Computed values

1:1:1 Cl/F/H-terminated diamond (111) surface (ε = +1.1%) | VASP (HSE06) | IE: 6.79 eV | EA: 1.55 eV